Simulation summary

According to r2SCAN, a substitutional nitrogen impurity at the phosphorus site neighboring a substitutional oxygen impurity at the phosphorus site in zinc-blende GaP (charge 0, Cs symmetry, local vibrational mode: the highest of 5) has a harmonic ¹⁴N → ¹⁵N isotope shift for the defect N atom of -15.6 1/cm. According to r2SCAN, a substitutional aluminum impurity at the lanthanum site neighboring a lanthanum vacancy defect in hexagonal La2O3 (charge -3, C1 but nearly Cs symmetry, local vibrational mode: the 4th highest of 4, mainly a stretch of O-Al) (remark: its lab check passed, but had no case like this) has a harmonic isotopic shift on replacing ¹⁶O with ¹⁸O at a site 1.82 Å from the defect's Al of -15.2 1/cm. At the r2SCAN level, a substitutional sodium impurity at the copper site neighboring a hydrogen interstitial in cuprite Cu2O (charge +1, C1 symmetry, local vibrational mode: the highest of 6, mainly a stretch of O-H) (remark: the structure may be metastable in r2SCAN) shows a harmonic frequency shift on replacing the defect's hydrogen with deuterium of -915.7 1/cm, a harmonic frequency ratio r = ω(H)/ω(D) for deuterium substitution of the defect's hydrogen of 1.373 and a harmonic isotopic shift on replacing ¹⁶O with ¹⁸O at a site 0.98 Å from the defect's H of -11.1 1/cm. According to r2SCAN, a substitutional antimony impurity at the silicon site neighboring an oxygen interstitial in zinc-blende Si0.5Ge0.5 (an ordered alloy, charge -1, Cs symmetry, local vibrational mode: the 8th highest of 8, in a phonon gap) (remark: its lab check passed, but had no case like this) has a harmonic wavenumber shift Δν on substituting ¹⁸O for ¹⁶O at the defect's oxygen site of -7.9 1/cm. According to r2SCAN, a substitutional magnesium impurity at the silicon site in 4H-SiC (P63mc, hexagonal) (4H polytype, charge -1, nearly C3v symmetry, local vibrational mode: the 4th highest of 4, mostly of atoms other than the defect's Mg, in a phonon gap) (remark: its lab check passed, but had no case like this) has a harmonic isotopic frequency shift on replacing ²⁴Mg with ²⁶Mg at the defect's Mg site of -0.7 1/cm. At the r2SCAN level, Ta on W's site next to interstitial H in 2H-WS2 (P63/mmc) (2H polytype, at the measured lattice, charge 0, C2v symmetry, local vibrational mode: the highest of 4) shows a harmonic frequency shift on replacing the defect's hydrogen with deuterium of -474.3 1/cm and a harmonic frequency ratio r = ω(H)/ω(D) for deuterium substitution of the defect's hydrogen of 1.411. At the r2SCAN level, Si on Hf's site next to interstitial O in HfZrO4 (Pc) (polar orthorhombic phase, Hf and Zr in alternate (001) planes, charge -2, at a 3-fold site of O, C1 symmetry, local vibrational mode: the highest of 3 found about its light atoms, mainly a stretch of Si-O) (remark: its lab check passed, but had no case like this) shows a harmonic wavenumber shift Δν on substituting ¹⁸O for ¹⁶O at the defect's oxygen site of -22.5 1/cm and a Δω_harm (²⁸Si→³⁰Si at defect Si) of -6.7 1/cm. At the r2SCAN level, B on Si's site next to a vacancy of O in HfSiO4 (I41/amd) (charge +1, Cs symmetry, local vibrational mode: the 3rd highest of 3, in a phonon gap) (remark: its lab check passed, but had no case like this) shows a Δω_harm (¹¹B→¹⁰B at defect B) of 26.0 1/cm.